Simulation summary

| formula | space group | system | functional | result |
|---|---|---|---|---|
| Pd3Ni7 | C2/m | (100) surface, 6.4 Å film | r²SCAN | surface formation energy 2.03 J m-2 |
| orthorhombic CsAuZnSe2 | Cmme | - | r2SCAN+D4 | ΔEf -0.87 eV atom⁻¹ |